1. La$_{3}$Rh$_{2}$ZnGa$_{2}$ (Cm, no. 8): PET-OMat-S (machine-learned potential) bulk modulus 55 GPa
2. MgSc2Te4 (R-3m): r2SCAN+D3(BJ) bulk modulus 33 GPa
3. Ti$_{4}$VSn$_{3}$ (I4/mmm, no. 139): GGA-PBEsol bulk modulus 119 GPa
4. PbO (Fm$\bar{3}$m, no. 225), constrained to the BaO lattice: N12 bulk modulus 39 GPa [experimental value: unstrained PbO (phase not stated): bulk modulus 23.1 GPa]
5. RbZnP (P$\bar{6}$m2, no. 187): PET-MAD-S 1.6 (machine-learned potential) bulk modulus 41 GPa
6. BaPbIrGe$_{2}$ (I4mm, no. 107): HSE06 hybrid DFT bulk modulus 84 GPa
7. WTiSn$_{2}$S$_{8}$ (C2/m, no. 12): PET-OMAD-S (machine-learned potential) bulk modulus 35 GPa
8. CrMn$_{2}$AlB$_{4}$ (Pmmm, no. 47): MACE-MPA-0 (machine-learned potential) bulk modulus 249 GPa
9. CaPbTe$_{2}$ (P4/mmm, no. 123): GGA-PBEsol bulk modulus 43 GPa
10. CuTaVO$_{6}$ (P$\bar{1}$, no. 2), P$\bar{1}$ ordering, 67% unlike pairs: PET-OMat-S (machine-learned potential) (remark: not the ground state) bulk modulus 93 GPa
11. K$_{2}$CdCl$_{4}$ (C2/m, no. 12): SevenNet-0+D3(BJ) (machine-learned potential) bulk modulus 23 GPa
12. Mg$_{3}$BeZn$_{2}$S$_{6}$ (Cm, no. 8): PET-OMAD-S (machine-learned potential) bulk modulus 66 GPa
13. Au$_{2}$CdSiS$_{3}$Se (Cm, no. 8): GGA-PBEsol bulk modulus 49 GPa
14. BaYSe$_{2}$H (P4/mmm, no. 123), constrained to the BaYSe$_{2}$F lattice: HSE06 hybrid DFT bulk modulus 46 GPa
15. Zr$_{6}$PdBi$_{2}$ (P$\bar{6}$2m, no. 189): SevenNet-0 (machine-learned potential) bulk modulus 96 GPa
16. RuNi$_{2}$Pt$_{2}$Pd (P4/mmm, no. 123): GGA-PBEsol bulk modulus 254 GPa
17. Zr$_{6}$CBi (R$\bar{3}$, no. 148), constrained to the Zr$_{6}$CSb lattice: HSE06 hybrid DFT bulk modulus 122 GPa
18. MgSc$_{2}$Ru (P4/mmm, no. 123): vdW-DF3-opt2 bulk modulus 70 GPa
19. Rh$_{2}$MnIn (P4/mmm, no. 123): PET-OMat-S (machine-learned potential) bulk modulus 153 GPa
20. Cs2UO4 (Cmmm): SevenNet-l3i5 (machine-learned potential) bulk modulus 28 GPa
21. GaAlSb$_{2}$ (Cm, no. 8): MACE-MPA-0 (machine-learned potential) bulk modulus 43 GPa
22. CsIrS₂ (P6₃/mmc, hexagonal): DFT-LDA bulk modulus 86 GPa
23. VSi$_{2}$C$_{3}$ (Cmc2$_{1}$, no. 36): PET-OMat-S (machine-learned potential) bulk modulus 189 GPa
24. InGaS2 (P3m1): r2SCAN+D3(BJ) bulk modulus 33 GPa